At the DFT-LDA level, ZrNi2Si2 (space group I4/mmm) (+4.5% shear strain between [100] and [001]) shows a density of states within about 0.2 eV of the Fermi level of 0.580 states/eV per atom.
According to DFT (PBEsol), CdMg3S3Se (space group Pmm2) has an energy of formation of -1.17 eV/atom.
At the HSE06 hybrid DFT level, CaTaNbRu3 (space group I4/mmm) shows a density of states within about 0.4 eV of the Fermi level of 0.363 states/eV per atom.
According to r2SCAN meta-GGA, NiY2Zn (space group P2_1/m) has a shortest distance from Y to its first shell of neighbours of 2.756 Å and a longest distance from Y to its first shell of neighbours of 3.127 Å.